DFT results

Q: What does PBEsol give for the band of the antisymmetric Hf-Cl stretch of Cl bonded to Hf (one mode per cell) at the reacting site before the step O-HfCl3* + iPrOH → O-HfCl2(OiPr)* + HCl (earlier: HfCl4 binds at O-H and loses Cl as HCl) on α-cristobalite SiO₂(101) surface with 4.9 single silanol groups per nm² (A_cell = 1.6 nm²)?
A: The mean bond distance of the stretching bonds is 2.369 Å.